First-principles data

According to r2SCAN, Pt<sub>5</sub>Pd<sub>5</sub>Ba<sub>2</sub> [Pmmm] has a Ba-5d N(E<sub>F</sub>) per eV per Ba atom of 0.12, a Pd-4d N(E<sub>F</sub>) per eV per Pd atom of 0.61 and a Pt-5d N(E<sub>F</sub>) per eV per Pt atom of 0.75.
According to r2SCAN+rVV10, Bi<sub>2</sub>Au [Fm-3m] has a stiffness matrix element C<sub>11</sub> of 102 GPa, a stiffness matrix element C<sub>12</sub> of 62.7 GPa and a stiffness matrix element C<sub>44</sub> of 1.7 GPa.
According to r2SCAN+rVV10, C<sub>34</sub>H<sub>22</sub>S<sub>4</sub> [C2/m] has an electric field gradient V<sub>zz</sub> at S of 17.7 ×10²¹ V/m², an asymmetry parameter of the electric field gradient at S of 0.77, a S quadrupolar coupling magnitude of 29.8 MHz and a highest-frequency S NQR line of 16.3 MHz.
At the r2SCAN level, Pd<sub>6</sub>Si [Cmcm] shows an electronic density of states at the Fermi level N(E<sub>F</sub>) of 0.45 per eV per atom.
At the r2SCAN + SOC level, NaI·2H<sub>2</sub>O [P-1] shows an E<sub>g</sub> (r2SCAN+SOC) of 4.20 eV.
At the r2SCAN+U level, ZnCoF5 [C2/c] (remark: elastically unstable) shows a stiffness matrix element C<sub>44</sub> of -2.6 GPa, a stiffness matrix element C<sub>55</sub> of 57.3 GPa, a stiffness matrix element C<sub>66</sub> of 11.4 GPa, a stiffness matrix element C<sub>15</sub> of 44.2 GPa, a stiffness matrix element C<sub>25</sub> of -23.3 GPa and a stiffness matrix element C<sub>35</sub> of -12.1 GPa.
At the r2SCAN level, SnCu<sub>3</sub>S<sub>4</sub> [P-43m] shows a ⟨q<sub>Bader</sub>⟩(Cu) of 0.59 e, a ⟨q<sub>Bader</sub>⟩(Sn) of 1.52 e and a ⟨q<sub>Bader</sub>⟩(S) of -0.82 e.
At the r2SCAN level, Sn<sub>4</sub>In<sub>4</sub>Sr [P4<sub>2</sub>/nmc] shows a cell volume per atom of 29.7 Å³/atom.